Calculated properties

With GGA-PBEsol, we obtain for cubic SiC [F-43m] (tensile loading in the [111] direction, uniaxial stress state) a true stress σ at a tensile strain of 1% of 5.27 GPa, a true stress σ at a tensile strain of 2.5% of 12.7 GPa, a true stress σ at a tensile strain of 5% of 24.0 GPa, a true stress σ at a tensile strain of 7.5% of 33.5 GPa, a true stress σ at a tensile strain of 10% of 40.9 GPa and a true stress σ at a tensile strain of 12.5% of 45.9 GPa.

With r²SCAN, we obtain for cubic TiN [Fm-3m] (stretched along [111] with all other stress components relaxed to a constant 8 GPa hydrostatic pressure, stress and strain in excess of their hydrostatic values) a true stress σ at a tensile strain of 1% of 4.78 GPa, a true stress σ at a tensile strain of 2.5% of 11.8 GPa, a true stress σ at a tensile strain of 5% of 23.1 GPa, a true stress σ at a tensile strain of 7.5% of 34.1 GPa, a true stress σ at a tensile strain of 10% of 44.8 GPa and a true stress σ at a tensile strain of 12.5% of 54.9 GPa.

With GGA-PBEsol, we obtain for cubic Mo [Im-3m] (uniaxial strain ⊥ (100), zero transverse strain) (remark: past the first instability in r2SCAN) a true stress σ at a tensile strain of 30% of 46.2 GPa, a true stress σ at a tensile strain of 33% of 45.7 GPa and a true stress σ at a tensile strain of 36% of 44.8 GPa.

With GGA-PBEsol, we obtain for W [Im-3m] (in uniaxial strain normal to (110), lateral lattice held) a true stress σ at a tensile strain of 1.2% of 6.14 GPa, a true stress σ at a tensile strain of 3% of 14.5 GPa, a true stress σ at a tensile strain of 6% of 26.4 GPa, a true stress σ at a tensile strain of 9% of 35.7 GPa, a true stress σ at a tensile strain of 12% of 42.5 GPa and a true stress σ at a tensile strain of 15% of 47.1 GPa.

Calculations on orthorhombic NiSi [Pnma] (MnP-type, b < a < c, uniaxial tension along [001], all other stress components relaxed) with RPBE (remark: not well converged with the k-mesh, so an early peak may not be real) yield a true stress σ at a tensile strain of 1% of 1.22 GPa, a true stress σ at a tensile strain of 2.5% of 3.09 GPa, a true stress σ at a tensile strain of 5% of 4.68 GPa, a true stress σ at a tensile strain of 7.5% of 7.47 GPa, a true stress σ at a tensile strain of 10% of 10.4 GPa and a true stress σ at a tensile strain of 12.5% of 12.5 GPa.

With RPBE, we obtain for cubic Au [Fm-3m] (tensile loading in the [110] direction, uniaxial stress state) (remark: so low a stress is rough, and there may be a later peak) a true stress σ at a tensile strain of 6.2% of 0.87 GPa, a true stress σ at a tensile strain of 7.5% of 0.83 GPa and a true stress σ at a tensile strain of 10% of 0.64 GPa.

With RPBE, we obtain for SiO2 [P3121] (α-quartz structure, in uniaxial strain normal to (0001), lateral lattice held) a true stress σ at a tensile strain of 12% of 19.5 GPa, a true stress σ at a tensile strain of 15% of 24.4 GPa, a true stress σ at a tensile strain of 18% of 29.1 GPa, a true stress σ at a tensile strain of 21% of 33.6 GPa, a true stress σ at a tensile strain of 24% of 37.7 GPa and a true stress σ at a tensile strain of 27% of 41.4 GPa.

With GGA-PBEsol, we obtain for cubic RuAl [Pm-3m] (uniaxial tension along [111] superimposed on a constant hydrostatic tensile stress of 2 GPa, other stress components relaxed, stress and strain relative to the hydrostatic state) (remark: past the first instability in r2SCAN) a true stress σ at a tensile strain of 15% of 23.1 GPa, a true stress σ at a tensile strain of 17.5% of 23.3 GPa, a true stress σ at a tensile strain of 20% of 23.0 GPa, a true stress σ at a tensile strain of 22.5% of 22.9 GPa, a true stress σ at a tensile strain of 25% of 23.0 GPa and a true stress σ at a tensile strain of 27.5% of 23.0 GPa.

Calculations on an ordered alloy with Ga on 1 of 16 Si sites in Si [Fd-3m] (neutral Si15Ga supercell, space group F-43m, uniaxial tension along [111], all other stress components relaxed) with r²SCAN yield a true stress σ at a tensile strain of 1% of 1.36 GPa, a true stress σ at a tensile strain of 2.5% of 3.55 GPa, a true stress σ at a tensile strain of 5% of 7.37 GPa, a true stress σ at a tensile strain of 7.5% of 11.2 GPa, a true stress σ at a tensile strain of 10% of 14.6 GPa and a true stress σ at a tensile strain of 12.5% of 17.5 GPa.

Calculations on an ordered alloy with Zn on 1 of 8 Al sites in AlN [P63mc] (wurtzite, charge-neutral Al7ZnN8 supercell, space group P3m1, uniaxial tension along [0001], other stress components relaxed) with RPBE yield a true stress σ at a tensile strain of 14.3% of 33.3 GPa and a true stress σ at a tensile strain of 15% of 32.7 GPa.

Calculations on cubic CaF2 [Fm-3m] (fluorite structure, uniaxial tension along [110], all other stress components relaxed) with r²SCAN yield a true stress σ at a tensile strain of 1% of 1.00 GPa, a true stress σ at a tensile strain of 2.5% of 2.47 GPa, a true stress σ at a tensile strain of 5% of 4.75 GPa, a true stress σ at a tensile strain of 7.5% of 6.73 GPa and a true stress σ at a tensile strain of 10% of 8.42 GPa.

With RPBE, we obtain for Fe [Im-3m] (in tension along [111], other stresses relaxed) (remark: functionals differ widely for this metal) a true stress σ at a tensile strain of 1% of 1.96 GPa, a true stress σ at a tensile strain of 2.5% of 4.02 GPa, a true stress σ at a tensile strain of 5% of 6.97 GPa, a true stress σ at a tensile strain of 7.5% of 10.3 GPa, a true stress σ at a tensile strain of 10% of 13.8 GPa and a true stress σ at a tensile strain of 12.5% of 16.9 GPa.

Calculations on cubic Ta [Im-3m] (uniaxial strain ⊥ (110), zero transverse strain) with RPBE (remark: past the first instability in r2SCAN) yield a true stress σ at a tensile strain of 9% of 18.8 GPa, a true stress σ at a tensile strain of 12% of 22.4 GPa, a true stress σ at a tensile strain of 15% of 25.4 GPa, a true stress σ at a tensile strain of 18% of 27.9 GPa, a true stress σ at a tensile strain of 21% of 29.9 GPa and a true stress σ at a tensile strain of 24% of 31.3 GPa.

With r²SCAN, we obtain for TaN [P-6m2] (WC-type structure, in tension along [10-11], other stresses relaxed) a true stress σ at a tensile strain of 12.5% of 38.7 GPa, a true stress σ at a tensile strain of 13.8% of 37.7 GPa and a true stress σ at a tensile strain of 15% of 36.6 GPa.

Calculations on an ordered alloy with Ti on 1 of 16 Ge sites in Ge [Fd-3m] (neutral Ge15Ti supercell, space group F-43m, uniaxial tension along [111], all other stress components relaxed) with r²SCAN yield a true stress σ at a tensile strain of 15% of 12.4 GPa, a true stress σ at a tensile strain of 17.5% of 12.9 GPa, a true stress σ at a tensile strain of 18.6% of 12.9 GPa and a true stress σ at a tensile strain of 20% of 12.9 GPa.

With r²SCAN, we obtain for cubic Cu [Fm-3m] (uniaxial strain ⊥ (111), zero transverse strain) (remark: past the first instability in r2SCAN) a true stress σ at a tensile strain of 15.8% of 23.2 GPa, a true stress σ at a tensile strain of 16.5% of 23.5 GPa, a true stress σ at a tensile strain of 18% of 24.0 GPa, a true stress σ at a tensile strain of 21% of 24.5 GPa, a true stress σ at a tensile strain of 24% of 24.4 GPa and a true stress σ at a tensile strain of 27% of 23.8 GPa.